Calculated properties

According to AM05, Bi2Lu2Cs2S (I4/mmm, No. 139) has a DOS within ~0.4 eV of E_F of 0.284 states/eV per atom. At the SG4 level, the (001) surface of TiGaAl (I41/amd) (6.0 Å film) shows a WF of 4.25 eV. At the r2SCAN+rVV10 level, Al2Ni3 (Fdd2, No. 43) shows an average volume per atom of 11.5 A^3/atom. At the PBEsol level, a neutral H interstitial in Mg2ZnGa9 (P4/mmm) (24-atom cell, from the pure elements) shows a defect formation energy of 0.56 eV. According to vdW-DF2, the (010) face of GaPt2Zr2 (C2/c, No. 15) (5.6 Å film) has a DOS within ~0.2 eV of E_F of 0.933 states/eV per atom. At the r2SCAN+SOC level, the (110) surface of Pt3Pd2 (I4/mmm) (5.8 Å film) shows a WF of 5.36 eV. According to HSE06, the (100) face of Al4AgNiCo2 (Cmmm, No. 65) (12.1 Å film) has a WF of 3.92 eV. According to rVV10, Ga3In5Te4Se4 (Cm, No. 8) has a ΔH_f of -0.35 eV/atom. According to optPBE-vdW, a neutral vacancy on the Ru sublattice (next to 3 Mo, 5 Ru and 4 W) in Ru7Mo3W3 (R3m, No. 160) (52-atom cell) has a DOS within ~0.4 eV of E_F of 0.985 states/eV per atom. According to r2SCAN, a neutral vacancy on the In sublattice (next to 2 As and 2 N) in Al2In2NAs3 (Amm2, No. 38) (32-atom cell) has a DOS within ~0.4 eV of E_F of 0.323 states/eV per atom. At the SOGGA level, an isolated sheet of ZnPbSeTe (P3m1, No. 156) (1 layer) (remark: doubtful) shows a conduction band minimum below the vacuum level of 4.28 eV. According to PBEsol, a thin film exposing the (11-20) face of VO (about 9 Å thick) (remark: doubtful) has an a of 3.235 angstrom, a lattice parameter b of 4.167 angstrom, an average nearest-neighbor distance of 2.033 angstrom and a z_max − z_min of the atomic positions of 7.886 angstrom.